DFT results

DFT (LDA) gives HfInPd2 (space group P4/mmm, #123) (same cell size and shape as Pd2InAl) a density of states within about 0.2 eV of the Fermi level of 0.680 states/eV per atom and a mean Fermi velocity of 4.555 10⁵ m/s.